Calculations on a bilayer of α-In2Se3-type Al2Se3 (fourfold side down) on α-In2Se3-type Al2Se3 (fourfold side up) in AcBbA CbBaC stacking (stacking written from the bottom layer up, anion sites capitalized) with LDA (remark: not checked against measurements) yield a valence band maximum relative to the vacuum above of -6.627 eV and a conduction band minimum relative to the vacuum above of -5.230 eV.

Calculations on bilayer CaBr2 of CdI2 type with parallel layers in AbC/BcA stacking (stacking written from the bottom layer up, anion sites capitalized) with HSE06 on r2SCAN+rVV10 geometries (remark: not checked against measurements) yield a valence band maximum relative to the vacuum above (at 0.20 of the way from Γ to K) of -8.276 eV, a share of the valence band maximum on layer 1 from the bottom of 50 %, a share of the valence band maximum on layer 2 from the bottom of 50 %, a conduction band minimum relative to the vacuum above (at M) of -2.182 eV, a share of the conduction band minimum on layer 1 from the bottom of 50 % and a share of the conduction band minimum on layer 2 from the bottom of 50 %.

With r2SCAN+rVV10, we obtain for a parallel bilayer of CdCl2 on ZrSe2 in AbC AbC stacking (sites lettered from the bottom, anions in capitals, strained to a common lattice) (remark: not checked against measurements) a valence band maximum relative to the vacuum above (at Γ) of -5.954 eV, a share of the valence band maximum on layer 1 from the bottom of 100 %, a share of the valence band maximum on layer 2 from the bottom of 0.00 %, a conduction band minimum relative to the vacuum above (at M) of -5.097 eV, a share of the conduction band minimum on layer 1 from the bottom of 100 % and a share of the conduction band minimum on layer 2 from the bottom of 0.00 %.

With optB86b-vdW, we obtain for AbC/AbC-stacked SnSSe over ZrS2 (Se, Sn and S planes from the bottom up) (sites labeled bottom to top, uppercase for anions and lowercase for cations, strained to the same lattice parameter) (remark: not checked against measurements) a valence band maximum relative to the vacuum above of -6.314 eV and a conduction band minimum relative to the vacuum above of -5.762 eV.